{"formula": "TaRu3 (10-10)", "sg": "P6_3/mmc", "xc": "r2SCAN meta-GGA", "WF [eV]": 4.65}
{"formula": "TiVB4 (10-13)", "sg": "P6/mmm", "xc": "r2SCAN meta-GGA", "WF [eV]": 4.27}
{"formula": "Nb4CoSi (001)", "sg": "P4/mcc", "case": "spin-restricted", "xc": "DFT (PBEsol)", "WF [eV]": 4.37}
{"formula": "HfTiN (310)", "sg": "Cmmm", "xc": "r2SCAN meta-GGA", "WF [eV]": 3.68}
{"formula": "Sc2CoGeSi (001)", "sg": "C2/m", "xc": "r2SCAN meta-GGA", "WF [eV]": 3.56}
{"formula": "Ce2FeRu3 (21-31)", "sg": "R-3m", "xc": "r2SCAN+rVV10", "WF [eV]": 3.41}
{"formula": "Ti5O (20-1)", "sg": "C2/c", "xc": "r2SCAN meta-GGA", "WF [eV]": 4.45}
{"formula": "MgCuAs (013)", "sg": "Pnma", "xc": "DFT (PBEsol)", "WF [eV]": 4.20}
{"formula": "Fe8Co2Ga (11-1)", "sg": "C2/m", "xc": "r2SCAN meta-GGA", "WF [eV]": 3.86}
{"formula": "Zr2CuGa3", "sg": "Cm", "case": "(010) surface", "xc": "r2SCAN meta-GGA", "WF [eV]": 4.39}
{"formula": "HfVGe (001)", "sg": "P4/nmm", "xc": "DFT (PBEsol)", "WF [eV]": 3.14}
{"formula": "Ta3Mo4 (217)", "sg": "I4/mmm", "xc": "r2SCAN meta-GGA", "WF [eV]": 3.96}
{"formula": "Ta2VB4 (001)", "sg": "Immm", "xc": "DFT (PBEsol)", "WF [eV]": 4.38}
{"formula": "BiIn3Te2 (001)", "sg": "I4/mmm", "xc": "r2SCAN meta-GGA", "WF [eV]": 4.32}
{"formula": "MnCo2Ga4 (111)", "sg": "P4/mmm", "xc": "r2SCAN meta-GGA", "WF [eV]": 4.32}
{"formula": "CsAu2Bi2 (112)", "sg": "C2/m", "xc": "r2SCAN+rVV10", "WF [eV]": 3.62}
{"formula": "Y2InGe2", "sg": "Cmmm", "case": "(010) surface", "xc": "r2SCAN meta-GGA", "WF [eV]": 4.09}
{"formula": "La3Co4Si4 (110)", "sg": "I-43m", "xc": "r2SCAN meta-GGA", "WF [eV]": 2.55}
{"formula": "Ac2BiO2 (103)", "sg": "I4/mmm", "xc": "r2SCAN meta-GGA", "WF [eV]": 2.63}
{"formula": "Ta3Si2", "sg": "P4/mbm", "case": "(111) surface", "xc": "r2SCAN meta-GGA", "WF [eV]": 4.52}
{"formula": "YFe2B2 (001)", "sg": "I4/mmm", "xc": "r2SCAN meta-GGA", "WF [eV]": 2.49}
{"formula": "Er4AlS2 (130)", "sg": "Cmcm", "xc": "r2SCAN meta-GGA", "WF [eV]": 3.26}
{"formula": "Sc5GeAs2 (011)", "sg": "Pnma", "xc": "r2SCAN+rVV10", "WF [eV]": 3.76}
{"formula": "BaPdZn (10-13)", "sg": "P6_3/mmc", "xc": "r2SCAN meta-GGA", "WF [eV]": 2.68}